## fluorine-passivated α-Al2O3(0001) with 10.2 fluorine atoms per nm², ligand transfer F* + HCOOH → HCOO* + HF, which hands HCOO to a top Al atom (originally bonded to 2 O and 2 F), 1.37 nm² supercell
HSE06-D3(BJ)//r²SCAN+rVV10 results
remark: r2SCAN+rVV10 missed its lab check on barriers; a lower path may exist; the starting site has a lower form
activation energy from the adsorbed state: 1.30 eV
transition-state energy relative to the separated reactants: -0.32 eV
reverse activation energy from the adsorbed products: 0.86 eV
overall barrier including desorption (largest rise from any state to a later one): 1.30 eV

## thermal ALD of TiSi2 on Si-terminated C49-TiSi2(021) (axes a < c < b) from Ti(N(CH3)2)2Cl2, then SiH3Cl, doses: 10 Pa for 2 s then 100 Pa for 10 s, with 5 s purges
a mean-field microkinetic model on RPBE//rev-vdW-DF2 (worse than guessing on published processes) results
remark: this model missed its lab check; growth from the precursor alone may be false; the model has no sink for the precursor's carbon, so any that stays limits growth; some by-products' volatility is assumed; no growth of TiSi2; that may be false, as this functional puts deposition too far uphill; not yet steady
net Si gain per ALD cycle at a substrate temperature of 400 °C: -0.0087 atoms/nm²
net Ti gain per ALD cycle at a substrate temperature of 400 °C: 0.00 atoms/nm²

## 4H-SiC, vanadium substitutional on silicon neighboring a silicon antisite on the carbon site, 4H polytype, charge -1, spin 1, on the quasi-cubic site of C and the quasi-cubic site of Si, about C3v symmetry, nucleus: Si with 3 C at 1.88 to 1.89 Å and 1 Si at 2.17 Å, 3.78 Å from the atom with the most spin, mean of 3 alike
hybrid DFT (HSE06) results
remark: the isotropic part lacks core polarization
Fermi-contact hyperfine coupling a for silicon-29: -11.1 MHz
axial component b of the ²⁹Si hyperfine tensor (A∥ = a + 2b): -0.87 MHz

## amorphous In-Ga oxide (In:Ga = 1:5), O atom (neighbours Ga at 1.82 Å (which has 4 O), Ga at 1.85 Å (3 O), In at 2.35 Å (5 O); 3.48 Å from the defect) at an O vacancy with one H 3.1 Å away (charge 0; as a hydroxyl; the missing O was bonded to 1 In and 2 Ga; the metals nearest to the vacant site are Ga at 1.5 Å, Ga at 1.5 Å, Ga at 3.0 Å, In at 3.0 Å and In at 3.4 Å)
DFT (r2SCAN) results
remark: not checked against measurements; a learned potential made the glass; this form is never the stable one in HSE06
contact hyperfine parameter for O-17: -54.2 MHz
principal ¹⁷O hyperfine coupling constant of smallest magnitude: -42.2 MHz
¹⁷O HFC tensor principal value of intermediate magnitude: -43.1 MHz
¹⁷O hyperfine principal value (largest in magnitude): -77.1 MHz

## a-In-Zn-O (cation ratio In:Zn = 2:1), O atom (bonded to 3 In and 1 Zn; 3.32 Å from the defect) at interstitial H (charge +1; as a hydroxyl; nearest metals In at 2.6 Å, In at 2.6 Å, In at 2.6 Å, In at 2.7 Å and Zn at 2.8 Å)
DFT (r2SCAN) results
remark: not checked against measurements; a learned potential made the glass; includes a lasting rearrangement of the glass; without the cell's charged background, about 0.2 eV higher per unit of positive charge; with the core hole its sign may differ
initial-state oxygen 1s core-electron binding energy minus its mean value in the film without defects: 0.25 eV
initial-state ΔBE(O 1s) vs. the same atom without the defect: -0.01 eV

## a-InGaZnO (In:Ga:Zn = 1:3:6), Ga atom (bonded to 4 O; 2.75 Å from the defect) at interstitial H (charge +1; as a hydroxyl; nearest metals Ga at 2.4 Å, Zn at 2.6 Å, Zn at 2.6 Å, Ga at 2.8 Å and Zn at 3.1 Å)
HSE06 on r²SCAN geometries results
remark: such values missed their lab check; a learned potential made the glass; the sign means little, as η is near 1
quadrupole interaction constant C_Q of the ⁷¹Ga nucleus: 19.8 MHz

## Pb2ZrTiO6 (R3m), Nb on Pb's site, on the 3a site with 9 O neighbours at a mean 2.77 Å
r²SCAN with HSE06 band edges results
lowest stable defect charge state: -1 e

## bare InP(110), band of the symmetric C-H stretch of CH3 bonded to N (one mode per cell) at the reacting site after the step SiMe3(NMe2) → SiMe3* + NMe2*, 1.5 nm² surface cell
DFT (PBEsol) results
remark: not checked against measurements; the product may have lower forms
IR intensity per cell with the field normal to the surface: 0.9 km/mol

## bare Ru(0001), band of the symmetric In-C stretch of CH3 bonded to In (one mode per cell) at the reacting site after the step InMe3 → InMe2* + Me*, 1.0 nm² cell
DFT (PBEsol) results
remark: the product may have lower forms
average bond length for the stretching mode: 2.181 Å

## a-In-Ga-O (cation ratio In:Ga = 1:2), Ga atom (bonded to 4 O; to 5 O without the defect; 2.40 Å from the defect) at an O vacancy (charge +2; the missing O was bonded to 2 In and 2 Ga; nearest metals Ga at 2.3 Å, In at 2.4 Å, Ga at 2.4 Å, In at 2.4 Å and Ga at 3.3 Å)
DFT (r2SCAN) results
remark: such values missed their lab check; a learned potential made the glass
quadrupole interaction constant C_Q of the ⁷¹Ga nucleus: 4.1 MHz
electric field gradient asymmetry parameter: 0.59

## Si0.5Ge0.5(100)-(2×1), with one Cl on each dimer atom, etch step (*Si)GeCl3 + H(g) → *Si• + GeHCl3(g) (H• breaking the last Ge-Si back bond, from the Ge side; once the site has reacted with 2 Cl2), at a site with one Ge that starts bonded to Cl at 2.18, Cl at 2.18, Cl at 2.20, Cl at 2.77 and Si at 2.53 Å, whose 2.53 Å bond breaks, 1.22 nm² cell
r²SCAN+rVV10 results
remark: not checked against measurements; includes the strain of a crowded layer; one random arrangement of the alloy
pre-reaction adsorption energy (negative = favorable): -0.04 eV
overall reaction energy at the best site identified (reactants and products both separated): -3.26 eV

## a-InGaZnO (In:Ga:Zn = 2:1:1), O atom (bonded to 4 In; 2.38 Å from the defect) at an O vacancy holding one H (charge +1; as H on metal; the missing O was bonded to 3 In; nearest metals In at 1.9 Å, In at 2.1 Å, In at 2.3 Å, In at 3.1 Å and Ga at 3.3 Å)
HSE06 on r²SCAN geometries results
remark: such values missed their lab check; a learned potential made the glass
¹⁷O NMR quadrupolar coupling parameter C_Q: -1.53 MHz

## hydroxylated h-La2O3(0001) slab carrying 10.0 OH groups per nm², loss peak (mostly the O-H stretch of weakly hydrogen-bonded OH bonded to three La; the lower in wavenumber of 2 such) in the infrared difference spectrum (after less before, reacting groups only, field normal to the surface, 20 cm-1 line width) of the step O-H* + O-HfCl3* → (O)2HfCl2* + HCl (earlier: HfCl4 binds at O-H and loses Cl as HCl), 1.2 nm² surface cell
r²SCAN+rVV10 results
remark: such values missed their lab check in r2SCAN+rVV10; one of several forms of this termination; the product may have lower forms
harm. freq.: 3678 cm⁻¹

## RuAl (No. 221), self-supporting film (orientation (100), thickness 0.75 nm), 5 atomic planes, Al termination on each side, ordered Cl adsorption on the top surface at 5.6 atoms nm⁻², [010] transport at 300 K, from projections onto atom-centered spheres
DFT (r2SCAN) results
fraction of the ballistic conductance carried by the adsorbed Cl atoms: 1.9 %

## hydroxylated monoclinic HfO2(-111), with 2.3 terminal OH and 2.3 bridging OH per nm², band of the symmetric Hf-O stretch of OH bonded to two Hf (2 modes per cell) at the reacting site before the step O-H* + O-Hf(OH)3* → (O)2Hf(OH)2* + H2O (earlier: HfCl4 binds at O-H and loses Cl as HCl, then H2O replaces the grafted group's Cl with OH, releasing HCl (three times)), 1.3 nm² cell
DFT (PBEsol) results
remark: such values missed their lab check in r2SCAN+rVV10; less sure, as it couples to atoms that were held
intensity-weighted mean harmonic frequency: 490 cm⁻¹

## ZrO2 (No. 29), polar orthorhombic structure with a > c > b, (110) plane sheared in the [001] direction, all other stresses relaxed to zero
DFT (PBEsol) results
remark: past the peak, where the crystal may have given way
shear force per unit deformed area at 9.2% shear strain: 5.81 GPa

## single Mg adatom at an A step (with a square microfacet) of Ti(0001)
DFT (PBEsol) results
closest Ti contact distance at the base of the step: 2.87 Å
size of the Hirshfeld local spin moment at the step foot: 0.00 μ_B

## ZrN (No. 225), beryllium substitutional on nitrogen (Be_N), chemical potentials bounded by the elemental phases or spontaneous vacancy formation, competing compounds not considered
RPBE on r²SCAN geometries results
remark: not checked against measurements
solution energy of Be under Zr-rich conditions, relative to bulk Be: 1.45 eV
solution energy of Be under N-rich conditions, relative to bulk Be: 3.42 eV

## isolated W adatom on Mo(110) under 3% biaxial compressive strain
r²SCAN+rVV10 results
adatom–Mo bond length (shortest) at the most stable site: 2.41 Å
adatom height at the lowest-energy site, relative to the outermost atom of the clean surface: 1.86 Å
Bader charge q in the most favorable site: -0.17 e
absolute value of the Hirshfeld-projected spin moment on the adatom, most stable site: 0.00 μ_B

## single Zn adatom on 1L-WSe2
rev-vdW-DF2 results
remark: the same calculation in r2SCAN+rVV10 missed its lab check on barriers
lowest hopping diffusion barrier: 0.013 eV

## a-InGaZnO (In:Ga:Zn = 1:3:2), H atom (neighbours Ga at 1.63 Å (which has 4 O), Zn at 1.66 Å (3 O); nearest O at 2.37 and 2.52 Å; H at 2.03 Å) at an O vacancy holding two H (charge 0; as two H on metals; the missing O was bonded to 2 Ga and 2 Zn; nearest metals Zn at 1.9 Å, Ga at 2.0 Å, Ga at 2.1 Å, Zn at 2.4 Å and Zn at 3.4 Å)
HSE06 on r²SCAN geometries results
remark: such values missed their lab check, which had only other elements; a learned potential made the glass
C_Q(²H): 0.077 MHz
electric field gradient asymmetry parameter: 0.48

## a-In-Zn-O (cation ratio In:Zn = 5:1), Zn atom (neighbours O at 1.92, 1.96 and 1.99 Å; H at 1.77 Å; nearest metal Zn at 2.80 Å; 1.77 Å from the defect) at an O vacancy holding one H (charge +1; as H on metal; the missing O was bonded to 1 In and 2 Zn; nearest metals Zn at 1.8 Å, Zn at 1.9 Å, In at 2.0 Å, In at 3.2 Å and In at 3.7 Å)
HSE06 on r²SCAN geometries results
remark: such values missed their lab check; a learned potential made the glass
C_Q(⁶⁷Zn): -20.4 MHz
electric field gradient asymmetry parameter: 0.73

## beta-Ga2O3, sulfur substitutional on oxygen (S_O), O site in a shell of 3 Ga, mean radius 1.91 Å, charge states +2 and +1 with net moments of 0 μB and 1 μB respectively
DD-r²SCAN results
remark: a lower electronic state was found; one charge is never the lowest (negative U); one vibration describes it poorly; such values missed their lab check
Huang–Rhys factor in charge state +2, starting from the geometry of charge state +1: 45
effective vibrational quantum ħΩ at charge +2 along the generalized coordinate Q between charge states +2 and +1: 69 meV
effective vibrational quantum ħΩ at charge +1 along the generalized coordinate Q between charge states +2 and +1: 36 meV

## CH3CH adsorbed on Ir(100)
r²SCAN+rVV10//rev-vdW-DF2 results
remark: the same calculation in rev-vdW-DF2 missed its lab check
formation energy referenced to gas-phase CH4 and H2: 0.79 eV

## thermal ALD of Ni2Al3 on Al-terminated Ni2Al3(10-11) using NiCl2 and then AlH(CH3)2, doses: 10 Pa for 2 s then 100 Pa for 10 s, with 5 s purges
a mean-field microkinetic model on r²SCAN+rVV10//rev-vdW-DF2 (worse than guessing on published processes) results
remark: this model missed its lab check; growth may be false or begin too cold, as the functionals may put it too far downhill; growth from the precursor alone may be false; the cycles deposit an excess of the co-reactant's metal, off the film's composition, with solid C favoured; the amount may depend on the film's assumed reach; the co-reactant alone keeps depositing its own metal
net Al gain per ALD cycle at a substrate temperature of 200 °C: 3200 atoms/nm²
net Ni gain per ALD cycle at a substrate temperature of 200 °C: 13 atoms/nm²
net Al gain per ALD cycle at a substrate temperature of 300 °C: 170000 atoms/nm²
net Ni gain per ALD cycle at a substrate temperature of 300 °C: 20 atoms/nm²

## interstitial H in amorphous In-W-O with an In/W atomic ratio of 14/1, Δμ = 0 relative to ½H2, EF = CBM, sample 6 with 156 atoms
DD-PBE0 results
remark: a learned potential made the glass; the activation energy is too high, to judge by measurements on In-Ga-Zn oxides
formation energy of the most stable site plus percolation barrier for migration, charge +1: 0.21 eV

## gas-phase reaction of IrCl(CO)3 with SiH2Cl2 giving the oxidative-addition product Ir(SiH2Cl)Cl2(CO)3
transition-state theory with Eckart tunneling on PW6B95-D3(BJ)//ωB97X-D3(BJ) results
remark: the same calculation in ωB97M-V missed its lab check on rates; may be far slower at low pressure
log₁₀ of the rate coefficient in cm³ molecule⁻¹ s⁻¹ at 100 °C in the high-pressure limit: -30.2
log₁₀ of the rate coefficient in cm³ molecule⁻¹ s⁻¹ at 200 °C in the high-pressure limit: -27.1
log₁₀ of the rate coefficient in cm³ molecule⁻¹ s⁻¹ at 300 °C in the high-pressure limit: -25.0
log₁₀ of the rate coefficient in cm³ molecule⁻¹ s⁻¹ at 400 °C in the high-pressure limit: -23.5

## an extra Mo atom in amorphous Hf2Si2O5N2, charge +2, Fermi level at mid-gap, mean over cells' lowest sites
DD-PBE0 on r²SCAN geometries results
remark: not checked against measurements; a learned potential made the glass
incorporation energy relative to an isolated Mo atom: -3.68 eV

## diamond(100)-(2×1):F, one F on each dimer atom, etch step F(g) → F (on the site's own C), with the surface's C-C parted (the first reaction of F• near the C-C back bond of (*C)2(*CF)CF), 1.01 nm² supercell
transition-state theory on HSE06-D3(BJ)//r²SCAN+rVV10 with a CCSD(T) cluster correction results
remark: this method missed its lab check on barriers; another bond may react more easily; semilocal DFT tends to lower or remove radicals' barriers
base-10 logarithm of the forward rate per unoccupied site in s⁻¹, from the gas at 1 Torr, 25 °C: -48.6
base-10 logarithm of the forward rate per unoccupied site in s⁻¹, from the gas at 1 Torr, 250 °C: -26.1
base-10 logarithm of the forward rate per unoccupied site in s⁻¹, from the gas at 1 Torr, 600 °C: -14.2

## hydrolytic Si–F bond cleavage by aqueous acid (H3O⁺) in the Si(SiH3)3–F cluster model of halogen-etched Si, 4 additional explicit water molecules, 1 M etchant, associative mechanism
LC-ωPBE-D3(BJ)/SMD//B3LYP-D4 results
remark: this method missed its lab check; no saddle was found, so a constrained structure stands in for it; probably too high, as the hydronium must stay beside the bond
Gibbs free energy change at 25 °C from the separated reactants to transition state 1 (Si-O bond-forming step): 70.3 kJ/mol

## amorphous Si3N4 with NH2 and NH (rearranged configuration), one impact of a neutral 25 eV Cl atom, normal incidence, impact line 1.12 Å from a N atom 4.2 Å below the top and 0.41 Å from a Si atom 5.2 Å below the top, slab at 0 K
r²SCAN molecular dynamics results
remark: one trajectory, not a mean; a learned potential made the glass
energy of the most energetic H recoil in the target: 0.39 eV

## SiMe3Cl adsorbed on bare TaC(100), coverage 0.78 per nm², reacted: split into SiC3H9 (on C and Ta) and Cl (on Ta), 1 Si-Cl bond opened
r²SCAN+rVV10 results
remark: this method missed its lab check; other products may be lower
reactive adsorption energy from the gas (negative if exothermic): -1.42 eV